DFT results

With HSE06, we obtain for the (20-1) surface of MnC2O4·2H2O in C2/c (ending in 2 H over O and MnC2O4, from the bulk band edges) a CBM depth below vacuum of 1.6 eV. Calculations on a (010) slab of rubidium manganese telluride (Rb<sub>2</sub>MnTe<sub>2</sub>) in #72 (top layer Rb, then Te, from the bulk band edges) with r2SCAN+rVV10 yield a CBM depth below vacuum of 1.0 eV. Calculations on the (100) surface of Ni3GeS4 in C2 (ending in S over S and 2 Ni, from the bulk band edges) with r²SCAN yield a CBM depth below vacuum of 5.5 eV. With r2SCAN+rVV10, we obtain for a (101) slab of barium magnesium bismuth fluoride (BaMgBiF) in #129 (top layer Ba, then MgF, from the bulk band edges) a CBM depth below vacuum of 1.6 eV. Calculations on LaPS(100) surface in #62 (top layer P, then LaS, from the bulk band edges) with r²SCAN yield a CBM depth below vacuum of 3.5 eV. With r²SCAN, we obtain for a (101) slab of gold oxide (Au<sub>2</sub>O<sub>3</sub>) in #43 (top layer O, then Au, from the bulk band edges) a CBM depth below vacuum of 5.6 eV. Calculations on a (001) slab of gadolinium aluminum oxide (GdAlO<sub>3</sub>) in #74 (top layer half a plane of O, then O, from the bulk band edges) with HSE06 yield a CBM depth below vacuum of 2.1 eV. Calculations on the (10-10) surface of Ca2NI in P63/mmc (ending in I (out of Ca2I) over 2 Ca (out of Ca2I) and 2 N, from the bulk band edges) with r²SCAN yield a CBM depth below vacuum of 2.8 eV. Calculations on a (010) slab of manganese vanadium oxide (MnV<sub>2</sub>O<sub>6</sub>) in #15 (top layer 2 O, then MnV<sub>2</sub>, from the bulk band edges) with HSE06 yield a CBM depth below vacuum of 5.3 eV. With HSE06, we obtain for the (0001) surface of BaO in P63/mmc (ending in BaO over BaO, from the bulk band edges) a CBM depth below vacuum of 0.1 eV. Experimentally, BaO (Fm-3m) has an electron affinity of 1.3 eV. With HSE06, we obtain for cubic Rb<sub>2</sub>S(110) surface (top layer Rb<sub>2</sub>S, then Rb<sub>2</sub>S, from the bulk band edges) a CBM depth below vacuum of 1.0 eV. With r2SCAN+U, we obtain for TiCr<sub>2</sub>La<sub>2</sub>BaO<sub>9</sub>(110) surface in #65 (top layer CrO<sub>2</sub>, then La, from the bulk band edges) a CBM depth below vacuum of 2.7 eV. With r2SCAN+rVV10, we obtain for AsPO<sub>4</sub>(001) surface in #62 (top layer 2 O (out of PO<sub>2</sub>), then As, P (out of PO<sub>2</sub>) and O, from the bulk band edges) a CBM depth below vacuum of 2.3 eV. Calculations on a (001) slab of strontium zinc bismuth nitride (Sr<sub>2</sub>ZnBiN) in #11 (top layer Sr, then Bi, from the bulk band edges) with r2SCAN+rVV10 yield a CBM depth below vacuum of 2.0 eV. With r²SCAN, we obtain for a (100) slab of jeppeite (Ti<sub>6</sub>K<sub>2</sub>O<sub>13</sub>) (top layer half a plane of O, then K, from the bulk band edges) a CBM depth below vacuum of 2.9 eV. With HSE06, we obtain for vacancy-ordered double perovskite PtCs<sub>2</sub>Cl<sub>6</sub>(111) surface in #225 (top layer Cs, then 3 Cl, from the bulk band edges) a CBM depth below vacuum of 4.2 eV. Calculations on a (100) slab of strontium aluminum oxide (SrAl<sub>4</sub>O<sub>7</sub>) in #31 (top layer half a plane of SrO, then Al, from the bulk band edges) with r²SCAN yield a CBM depth below vacuum of 1.8 eV. With r2SCAN+U, we obtain for a (010) slab of barium iron fluoride (BaFeF<sub>4</sub>) in #36 (top layer F, then F and Ba, from the bulk band edges) a CBM depth below vacuum of 1.7 eV. With HSE06, we obtain for IrSiTe(010) surface in #14 (top layer Si, then Te, from the bulk band edges) a CBM depth below vacuum of 4.2 eV. Calculations on a (10-10) slab of lithium manganese iron fluoride (LiMnFeF<sub>6</sub>) in #150 (top layer half a plane of F, then half a plane of F and F, from the bulk band edges) with r2SCAN+U yield a CBM depth below vacuum of 5.5 eV. Calculations on Ba<sub>4</sub>MgC<sub>4</sub>N<sub>8</sub>F<sub>2</sub>(001) surface in #14 (top layer N, then C, BaN (out of BaN<sub>2</sub>) and BaN<sub>2</sub>, from the bulk band edges) with HSE06 yield a CBM depth below vacuum of 0.4 eV. With HSE06, we obtain for a (011) slab of barium tin sulfide (BaSnS<sub>3</sub>) in #62 (top layer Ba, then S, from the bulk band edges) a CBM depth below vacuum of 3.9 eV. Calculations on a (20-1) slab of copper magnesium indium sulfide (Cu<sub>2</sub>MgIn<sub>2</sub>S<sub>5</sub>) in #8 (top layer half a plane of Cu, then S and In, from the bulk band edges) with HSE06 yield a CBM depth below vacuum of 3.3 eV. With HSE06, we obtain for a (001) slab of gallium aluminum antimonide (Ga<sub>2</sub>AlSb<sub>3</sub>) in #119 (top layer half a plane of Ga, then Sb and Ga, from the bulk band edges) a CBM depth below vacuum of 3.5 eV.